* Ba3Al2Si2 (Immm), (010) surface, 7.7 Å film: vdW-DF-cx E_vac − E_F 1.95 eV
* (001)-oriented C49 titanium disilicide surface, d_slab = 8.9 Å: DFT-PBEsol E_vac − E_F 4.40 eV; vs measured: TiSi2 (Fddd): work function = 3.95 eV